Q: What does GGA-PBE give for hexagonal YSc [P-6m2] ((0001) biaxial strain, ε = -2.4%)?
A: The volume per atom is 27.8 A^3/atom.

Task: estimate the r²SCAN result for monoclinic ordered PbS0.5Se0.5 [C2/m] ((001) biaxial strain, ε = +3%).
Answer: strain energy 15.22 meV/atom and direction-averaged in-plane stress σip (positive for tension) 2.838 GPa

Task: estimate the BLYP result for Ru3IrO8 [C2/m].
Answer: enthalpy of formation -1.29 eV/atom

Q: What does GGA-PBE give for orthorhombic germanium diselenide (GeSe2) [Fdd2] ((001) biaxial strain, ε = +0.75%)?
A: The effective mass of electrons is 0.30 mₑ.

Task: estimate the HSE06@PBE result for NaLi3C2O6 [C2/m] (at 8 GPa).
Answer: calculated band-gap energy 6.48 eV

Q: What does DFT-LDA give for cubic Cs2RbYF6 [Fm-3m] (remark: without LO-TO splitting)?
A: The top zone-centre optical mode is 519 1/cm.

Experiment gives unstrained InP (sphalerite, F-43m) a band gap of 1.35 eV (at Γ).
Q: What does HSE06@PBE give for indium phosphide (InP) ((001) biaxial strain, ε = +0.5%)?
A: The calculated band-gap energy is 1.04 eV.

Q: What does PBE+D3(BJ) give for HfTiSn3S5Se5 [P3m1]?
A: The mass per unit volume is 5.490 g/cm³, the ⟨dNN⟩ is 2.600 Å, the cell parameter a is 3.681 Å, the c-axis length is 29.32 Å and the mean Ti-site bond distance (CN = 6) is 2.487 Å.

Q: What does PET-OMAD-S (machine-learned potential) give for cuprite-type silver(I) oxide?
A: The elastic constant C11 is 79.58 GPa, the elastic constant C12 is 86.68 GPa and the elastic constant C44 is -2.71 GPa.

Task: estimate the r2SCAN+rVV10 result for rhombohedral ordered Sc0.5Al0.5N [R-3m] ((10-10) biaxial strain, ε = +1%) (remark: doubtful).
Answer: effective mass of electrons 0.39 mₑ

Task: estimate the GGA-PBE result for Zintl phase sodium thallide ((110) biaxial strain, ε = +3%).
Answer: N(E) within ~0.2 eV of EF 0.452 states/eV per atom, average electron speed at the Fermi level 6.311 10⁵ m/s, strain energy 5.283 meV/atom and direction-averaged in-plane stress σip (positive for tension) 0.890 GPa

Q: What does r²SCAN give for orthorhombic Ag5CuSn2 [Pmm2]?
A: The cell parameter a is 4.733 Å, the unit-cell parameter b is 5.894 Å, the c-axis length is 5.189 Å, the mass per unit volume is 9.639 g/cm³, the ⟨dNN⟩ is 2.890 Å and the shortest Sn–neighbor distance in the first coordination shell is 2.879 Å.